Ta(NH3)F5 adsorbed on the N-terminated (10-11) surface of ε-TaN; rev-vdW-DF2 (remark: some starts fell apart, so it may be short-lived); net Bader charge of the adsorbate: -0.83 e; adsorption-induced work function change at a coverage of one adsorbate per 1.12 nm²: 0.17 eV; highest-frequency harmonic mode of the adsorbate: 3461 cm⁻¹
trifluoroacetylacetone (enol) adsorbed on bare Ru(0001), coverage 0.99 per nm², intact; r2SCAN+rVV10; net Bader charge of the adsorbate: -0.88 e; Δφ upon adsorption: -0.28 eV
NH2 adsorbed on CO-precovered Mo(110) with 7.1 CO per nm², slab cell with a surface area of 1.12 nm²; rev-vdW-DF2; net Bader charge of the adsorbate: -0.41 e; work function shift upon adsorption: -0.43 eV; highest-frequency harmonic mode of the adsorbate: 3403 cm⁻¹
2-dimethylaminoethanol adsorbed on α-cristobalite SiO2(101) with 4.9 single silanols per nm², molecular adsorbate, areal density 0.61 nm⁻²; r2SCAN+rVV10; net Bader charge of the adsorbate: 0.13 e; vacuum level shift ΔE_vac due to adsorption: -0.73 eV
H2O* on CoSi2(111) (Si-terminated) with 10.8 O per nm² pre-adsorbed, slab cell with a surface area of 1.12 nm²; rev-vdW-DF2 (remark: the surface itself rearranges; the layer rearranges into a lower form than its reference; the layer has a lower arrangement that the search missed; may include a further rebuilding of the surface); net Bader charge of the adsorbate: 0.04 e; work function shift upon adsorption: -1.49 eV; highest-frequency harmonic mode of the adsorbate: 3640 cm⁻¹
SiH4 on Cl-precovered Rh(111) (7.0 Cl/nm²), slab cell with a surface area of 1.01 nm²; rev-vdW-DF2 (remark: an adsorbed state may be short-lived; it may split as it lands); net Bader charge of the adsorbate: 0.81 e; work function shift upon adsorption: 0.30 eV; highest-frequency harmonic mode of the adsorbate: 2199 cm⁻¹
Zr(CH3) adsorbed on Si-terminated ZrSi2(021) (axes c < a < b); rev-vdW-DF2; net Bader charge of the adsorbate: 0.90 e; adsorption-induced work function change at a coverage of one adsorbate per 0.92 nm²: -0.16 eV; highest-frequency harmonic mode of the adsorbate: 2985 cm⁻¹
hydrogen adatom on a clean nickel (111) surface, surface concentration 1.20E14 cm-2; r2SCAN+rVV10; net Bader charge of the adsorbate: -0.29 e; Δφ upon adsorption: 0.03 eV; absolute value of the Hirshfeld magnetic moment on the adsorbate: 0.01 Bohr magnetons
SiOC(CH3)(CHC(CH3)(O)) adsorbed on Si-terminated NiSi2(111); rev-vdW-DF2; net Bader charge of the adsorbate: -1.19 e; adsorption-induced work function change at a coverage of one adsorbate per 1.15 nm²: -0.19 eV; highest-frequency harmonic mode of the adsorbate: 3059 cm⁻¹
SiCl4 on clean Cu(100), molecular adsorbate, areal density 0.99 nm⁻²; r2SCAN+rVV10 (remark: at best metastable, as a reacted form is lower in r2SCAN+rVV10); net Bader charge of the adsorbate: -0.05 e; Δφ upon adsorption: -0.47 eV
CH2F2 on the bare p(2×2)-reconstructed Si(100) surface with buckled dimers, molecular adsorbate, areal density 0.85 nm⁻²; r2SCAN+rVV10; net Bader charge of the adsorbate: -0.04 e; vacuum level shift ΔE_vac due to adsorption: -0.38 eV
SiMe3(NHSiMe3) adsorbed on TiN(111), with a full layer of O in the places of the next N, molecular adsorbate, areal density 0.68 nm⁻²; r2SCAN+rVV10 (remark: an idealized termination; a bond of the surface opens); net Bader charge of the adsorbate: 0.19 e; Δφ upon adsorption: -1.92 eV
CH3CH(CH2)CH3 on Al-terminated θ-CuAl2(001); rev-vdW-DF2; net Bader charge of the adsorbate: -0.73 e; adsorption-induced work function change at a coverage of one adsorbate per 1.46 nm²: 0.02 eV; highest-frequency harmonic mode of the adsorbate: 2998 cm⁻¹
atomic Si adsorbed on Si-terminated hexagonal MoSi2(10-11); rev-vdW-DF2; net Bader charge of the adsorbate: -0.01 e; adsorption-induced work function change at a coverage of one adsorbate per 1.07 nm²: -0.01 eV; highest-frequency harmonic mode of the adsorbate: 283 cm⁻¹
Ir(acac)(CO)2 adsorbed on Ir(111) precovered with 5.0 O per nm², 1.61 nm² cell, acac: acetylacetonate; rev-vdW-DF2; net Bader charge of the adsorbate: 0.00 e; work function shift upon adsorption: -0.78 eV; highest-frequency harmonic mode of the adsorbate: 3119 cm⁻¹
AlFI3 adsorbed on Al-terminated Al3Ti(110); rev-vdW-DF2; net Bader charge of the adsorbate: -0.86 e; adsorption-induced work function change at a coverage of one adsorbate per 1.4 nm²: 0.42 eV; highest-frequency harmonic mode of the adsorbate: 570 cm⁻¹
H2S adsorbed on AlN(0001) with OH on 3/4 of the top Al atoms and H2O on the remaining 1/4, molecular adsorbate, areal density 1.00 nm⁻²; r2SCAN+rVV10 (remark: the slab has an unscreened polarization field; the surface is metastable, as it has a lower form); net Bader charge of the adsorbate: 0.01 e; vacuum level shift ΔE_vac due to adsorption: 0.13 eV
MoCl5 on the bare p(2×2)-reconstructed Ge(100) surface with buckled dimers, molecular adsorbate, areal density 0.78 nm⁻²; r2SCAN+rVV10; net Bader charge of the adsorbate: -1.12 e; vacuum level shift ΔE_vac due to adsorption: 0.60 eV; absolute value of the Hirshfeld magnetic moment on the adsorbate: 2.91 Bohr magnetons
N2 adsorption complex on OH-covered amorphous HfO2, with 6.7 OH groups/nm², molecular adsorbate, areal density 0.84 nm⁻²; r2SCAN+rVV10 (remark: one small patch, and a learned potential made the glass); net Bader charge of the adsorbate: -0.02 e; vacuum level shift ΔE_vac due to adsorption: -0.06 eV
NMe2Pr adsorbed on hydroxylated α-Al2O3(0001), with 15.3 bridging OH per nm², molecular adsorbate, areal density 0.73 nm⁻²; r2SCAN+rVV10; net Bader charge of the adsorbate: 0.03 e; vacuum level shift ΔE_vac due to adsorption: -0.15 eV
N* on clean β-Ga2O3(010), surface concentration 0.73E14 cm-2; r2SCAN+rVV10 (remark: the surface is metastable, as it has a lower form; a bond of the surface opens); net Bader charge of the adsorbate: -0.47 e; vacuum level shift ΔE_vac due to adsorption: 0.08 eV; absolute value of the Hirshfeld magnetic moment on the adsorbate: 0.61 Bohr magnetons
adsorbed SiCl2I on Ni/Si-terminated NiSi(111); rev-vdW-DF2; net Bader charge of the adsorbate: -0.13 e; adsorption-induced work function change at a coverage of one adsorbate per 1.16 nm²: 0.05 eV; highest-frequency harmonic mode of the adsorbate: 515 cm⁻¹
adsorbed PF2 on Co/Si-terminated CoSi(100); rev-vdW-DF2; net Bader charge of the adsorbate: -0.46 e; adsorption-induced work function change at a coverage of one adsorbate per 1.17 nm²: 0.30 eV; highest-frequency harmonic mode of the adsorbate: 791 cm⁻¹
TaCl5 adsorbed on Si0.5Ge0.5(100)-(2×1), with one Cl on each dimer atom, coverage 0.82 per nm², intact; r2SCAN+rVV10 (remark: one random arrangement of the alloy); net Bader charge of the adsorbate: -0.04 e; vacuum level shift ΔE_vac due to adsorption: 0.18 eV
AlBr2_ads on tungsten (110); rev-vdW-DF2 (remark: a bond is so stretched that an adsorbate may be little more than its pieces; some starts fell apart, so it may be short-lived); net Bader charge of the adsorbate: -0.03 e; adsorption-induced work function change at a coverage of one adsorbate per 1.14 nm²: 0.11 eV; highest-frequency harmonic mode of the adsorbate: 467 cm⁻¹
HF on wurtzite ZnO(0001) hydroxylated with 5.6 bridging OH per square nanometre, molecular adsorbate, areal density 0.92 nm⁻²; r2SCAN+rVV10 (remark: the slab has an unscreened polarization field; at best metastable, as a reacted form is lower in r2SCAN+rVV10); net Bader charge of the adsorbate: -0.09 e; vacuum level shift ΔE_vac due to adsorption: 0.42 eV
HCl on the clean bixbyite Y2O3(111) surface, molecular adsorbate, areal density 0.52 nm⁻²; r2SCAN+rVV10 (remark: at best metastable, as a reacted form is lower in r2SCAN+rVV10); net Bader charge of the adsorbate: -0.01 e; vacuum level shift ΔE_vac due to adsorption: -0.17 eV
C2H2/NiAl(110) adsorption system with a bare substrate, molecular adsorbate, areal density 1.08 nm⁻²; r2SCAN+rVV10 (remark: some Bader basins are ill defined); net Bader charge of the adsorbate: -1.57 e